Computed values

In3AlSb2As2 in C2 by DFT-r2SCAN => CBM effective mass 0.04 mₑ
Sr2Cr3As2O2 in I-4m2, at 4 GPa by DFT-r2SCAN (remark: without LO-TO splitting) => highest Γ-point phonon frequency 484 1/cm
zinc-blende Si0.5Ge0.5, +0.75% strain applied along the [110] axis by DFT-PBEsol => lowest q = 0 optical phonon frequency ν_opt (minus sign if imaginary) 403.8 1/cm
Rb2MgSiO4 in I-42m by DFT-PBEsol (remark: without LO-TO splitting) => highest Γ-point phonon frequency 849 1/cm
GaTeCl in P21/m by HSE06+D3 => lowest q = 0 optical phonon frequency ν_opt (minus sign if imaginary) 40.25 1/cm
orthorhombic ordered Ga0.2Al0.8N in Imm2 by DFT-r2SCAN => ΔH_f -1.42 eV/atom
cubic PtTi2W in Fm-3m by PET-OMat-S (machine-learned potential) => lowest q = 0 optical phonon frequency ν_opt (minus sign if imaginary) 153.2 1/cm
trigonal Li2P2RbSc in P-3m1 by DFT-PBEsol => ΔH_f -0.82 eV/atom
monoclinic Ga2Se2Te in Cm by r2SCAN+D3(BJ) => calculated band gap 0.55 eV
SrCoSi in P4/nmm by DFT-HSE06 => bulk modulus 41 GPa
hexagonal LaLuO3 in P-6m2 by DFT-r2SCAN => volume per atom 20.0 A^3/atom
V6WSi in Pm-3 by GAM => DOS within ~0.2 eV of E_F 0.845 states/eV per atom
monoclinic Cl3Cu in C2/m by HSE06+D3(BJ) => largest single-site spin moment (m_max) 0.775 μ_B
hexagonal AlPtZr in P-62m by DFT-PBEsol => ρ 9.933 g/cm3, average nearest-neighbor distance 2.672 Å, unit cell dimension a 7.025 Å, lattice parameter c 3.676 Å, ⟨d⟩ from the Zr site to its 15 NNs 3.151 Å
tetragonal Al2N3Sc in I-4m2, -1.5% strain applied along the [100] axis by PET-OMat-S (machine-learned potential) => strain-induced change in total energy 2.132 meV atom⁻¹, applied uniaxial stress (σ > 0 for tension) -3.829 GPa
rhombohedral NiZn5 in R32 by DFT-r2SCAN => ρ 8.198 g/cm3, average nearest-neighbor distance 2.600 Å, unit cell dimension a 4.620 Å, lattice parameter c 12.68 Å, ⟨d⟩ from the Ni site to its 12 NNs 2.634 Å